Computed values

Compound & Symmetry & Case & Method & Remark & Result \\
\hline
La & I4/mmm & - & DFT-r2SCAN & - & density of electronic states g(E) within roughly 0.4 eV on either side of the Fermi level 1.610 states/eV per atom \\
TaNbC$_2$ & R$\bar{3}$m & - & DFT-PBE & - & density of electronic states g(E) within roughly 0.4 eV on either side of the Fermi level 0.334 states/eV per atom \\
Ga$_2$AlN$_2$P & P3m1 & Ge-on-Ga substitution (next to 4 N), x_Ge = 25% & PBE+D3(BJ) & - & density of electronic states g(E) within roughly 0.4 eV on either side of the Fermi level 0.121 states/eV per atom \\
PdSi & P2$_1$3 & As-on-Si substitution, site fraction 1/16 & r2SCAN+rVV10 & - & density of electronic states g(E) within roughly 0.4 eV on either side of the Fermi level 0.352 states/eV per atom \\
rhombohedral Sb & - & - & PW91 & doubtful & density of electronic states g(E) within roughly 0.4 eV on either side of the Fermi level 0.141 states/eV per atom \\
Ti2MoSi6 & C222 & - & DFT-PBEsol & - & density of electronic states g(E) within roughly 0.4 eV on either side of the Fermi level 0.313 states/eV per atom \\
HfTi$_7$Si$_8$ & Pm & neutral missing Ti atom (site 6 of 7), 32-atom supercell & optB86b-vdW & - & density of electronic states g(E) within roughly 0.4 eV on either side of the Fermi level 0.478 states/eV per atom \\
TiTaC2 & R-3m & - & optB86b-vdW & - & density of electronic states g(E) within roughly 0.4 eV on either side of the Fermi level 0.286 states/eV per atom \\
YCo3B2 & P6/mmm & - & LAK & - & density of electronic states g(E) within roughly 0.4 eV on either side of the Fermi level 0.515 states/eV per atom \\
PdBi & P6$_3$/mmc & Pb-on-Bi substitution, site fraction 1/16 & DFT-PBE & - & density of electronic states g(E) within roughly 0.4 eV on either side of the Fermi level 0.513 states/eV per atom \\
Ta3NbN4Br4 & P3m1 & - & SCAN & - & density of electronic states g(E) within roughly 0.4 eV on either side of the Fermi level 0.403 states/eV per atom \\
pyrite CuTe$_2$ & - & - & DFT-PBEsol & - & density of electronic states g(E) within roughly 0.4 eV on either side of the Fermi level 0.613 states/eV per atom \\
C15 LaNi2 & Fd-3m & - & rev-vdW-DF2 & - & density of electronic states g(E) within roughly 0.4 eV on either side of the Fermi level 0.704 states/eV per atom \\
NiAs-type ScTe & P63/mmc & under +1% of biaxial strain in the (0001) plane & DFT-r2SCAN & - & density of electronic states g(E) within roughly 0.4 eV on either side of the Fermi level 0.683 states/eV per atom \\
In2GaSb3 & P3m1 & Hf substituting for In (site 2 of 2), 1 in 8 & DFT-r2SCAN & - & density of electronic states g(E) within roughly 0.4 eV on either side of the Fermi level 0.265 states/eV per atom \\
Ti$_3$MoN$_2$ & C2 & - & rev-vdW-DF2 & - & density of electronic states g(E) within roughly 0.4 eV on either side of the Fermi level 0.716 states/eV per atom \\
B1 ZrC & - & - & DFT (LDA) & - & density of electronic states g(E) within roughly 0.4 eV on either side of the Fermi level 0.156 states/eV per atom \\
TaTi3Si4 & Pmmm & Zr substituting for Ti (site 2 of 3), 1 in 12 & DFT-r2SCAN & - & density of electronic states g(E) within roughly 0.4 eV on either side of the Fermi level 0.542 states/eV per atom \\
TaMo3S8 & - & sheet & DFT (LDA) & doubtful & density of electronic states g(E) within roughly 0.4 eV on either side of the Fermi level 0.296 states/eV per atom \\
TiTaCN & R3m & Sb substituting for Ta, 1 in 7 & DFT-r2SCAN & - & density of electronic states g(E) within roughly 0.4 eV on either side of the Fermi level 0.307 states/eV per atom \\
HfZrTaSe$_6$ & - & sheet & DFT-r2SCAN & - & density of electronic states g(E) within roughly 0.4 eV on either side of the Fermi level 0.319 states/eV per atom \\
Hf4TaS6Te4 & P-3m1 & neutral S interstitial, 45-atom cell & r2SCAN+D3(BJ) & - & density of electronic states g(E) within roughly 0.4 eV on either side of the Fermi level 0.388 states/eV per atom \\
MoVS4 & P-6m2 & Bi substituting for Mo, 1 in 4 & DFT-PBE & - & density of electronic states g(E) within roughly 0.4 eV on either side of the Fermi level 0.481 states/eV per atom; electron spin polarization in an energy window around E$_F$ -18.59 %; total spin moment per cell 2.631 Bohr magnetons; highest spin moment of any atom 0.660 Bohr magnetons \\
Ba$_2$RuTaO$_6$ & Fm$\bar{3}$m & Mo-on-Ta substitution, site fraction 1/4 & revTPSS & - & density of electronic states g(E) within roughly 0.4 eV on either side of the Fermi level 0.266 states/eV per atom; electron spin polarization in an energy window around E$_F$ -60.09 %; total spin moment per cell 3.052 Bohr magnetons; highest spin moment of any atom 0.755 Bohr magnetons \\